First-principles data

[optB88-vdW] TiSiC2 (P3m1), -1% uniaxial strain along [0001]: calculated band gap = 1.26 eV